Within r²SCAN+rVV10, the reaction [C11H19O2]* + HfCl4 → Cl* + [C11H19O2]HfCl3 at a full inhibitor layer of 2,2,6,6-tetramethyl-3,5-heptanedione (enol) (bound by Hthd + OH* → C11H19O2* + H2O; 1.4 per nm²) on amorphous SiO2 with 4.1 OH per nm² (1.45 nm² cell) (remark: an unconfirmed saddle; one patch of a glass that a learned potential made; the reference layer relaxed to a lower form; the slab has a lower form) is found to have a reacting Hf-O distance at the transition state of 2.49 Å, a reacting Cl-Si distance at the transition state of 2.38 Å, a reacting Hf-Cl distance at the transition state of 2.51 Å and a reacting O-Si distance at the transition state of 1.98 Å.
The reaction [C4H7O]* + Hf(MeCp)2Me(OMe) → Me* + [C4H7O]Hf(MeCp)2(OMe)* (Hf(MeCp)2Me(OMe) = methoxo(methyl)bis(methylcyclopentadienyl)hafnium) at a full inhibitor layer of butanal (bound by butanal → C4H7O* + ½ H2; 3.8 per nm²), less one molecule per cell, on Ru (0001), bare (1.57 nm² cell) was studied in r²SCAN+rVV10 (remark: an unconfirmed saddle), where its reacting Hf-O distance at the transition state equals 3.06 Å, its reacting Hf-C distance at the transition state equals 2.57 Å, its reacting C-Ru distance at the transition state equals 3.24 Å and its reacting O-Ru distance at the transition state equals 2.10 Å.
The reaction HfCl4 → HfCl3* + Cl* at a full inhibitor layer of bis(dimethylamino)dimethylsilane (bound by SiMe2(NMe2)2 + H* → SiC4H12N* + C2H7N; 1.7 per nm²), less one molecule per cell, on amorphous HfO2 surface with an OH density of 6.7 nm⁻² (1.19 nm² cell) was studied in r²SCAN+rVV10 (remark: one patch of a glass that a learned potential made), where its reacting Hf-O distance at the transition state equals 3.07 Å, its reacting Cl-Hf distance at the transition state (shorter of two) equals 2.61 Å and its reacting Cl-Hf distance at the transition state (longer of two) equals 3.43 Å.
The reaction [C2H3O2]* + HfCl4 → Cl* + [C2H3O2]HfCl3* at a full inhibitor layer of acetic acid (bound by AcOH → C2H3O2* + ½ H2; 7.4 per nm²), less one molecule per cell, on W (110), bare (1.48 nm² cell) was studied in r²SCAN+rVV10, where its reacting Hf-O distance at the transition state equals 2.19 Å, its reacting Hf-Cl distance at the transition state equals 2.67 Å, its reacting Cl-W distance at the transition state equals 3.76 Å and its reacting O-W distance at the transition state equals 3.10 Å.